First-principles data

- RaSnCl5F (Cm, monoclinic): rev-vdW-DF2 conduction-band effective mass 0.48 mₑ